When Li4FeSbO6 (C2) is calculated with r2SCAN+U, the volume is 9.3 Å³/atom.
When Sc3Nb2WC6 (#12) is calculated with r2SCAN, the volume is 11.5 Å³/atom.
When RaZn2Si2O7 (#63) is calculated with r2SCAN, the volume is 14.3 Å³/atom.
We ran r2SCAN on TiVMoRh (#216) and found that its volume is 14.4 Å³/atom.
When Mg(XeF2)2(AsF6)2 (#55) is calculated with r2SCAN+rVV10, the volume is 15.8 Å³/atom.
We ran r2SCAN+U on Cu3V4O12 (#204) and found that its volume is 9.8 Å³/atom.
We ran r2SCAN on perovskite PrRuO3 and found that its volume is 12.4 Å³/atom.
We ran r2SCAN on VPd5Cu2 (I4/mmm) and found that its volume is 13.9 Å³/atom.
We ran r2SCAN on CuAu8Ge2 (C2/m) and found that its volume is 17.5 Å³/atom.
We ran r2SCAN+rVV10 on Fr2LuInI6 (Fm-3m) and found that its volume is 47.8 Å³/atom.
We ran r2SCAN on Hf2Fe3Si4 (#64) and found that its volume is 13.4 Å³/atom.
When Cs2NiCrSe4 (#15) is calculated with r2SCAN+rVV10, the volume is 30.3 Å³/atom.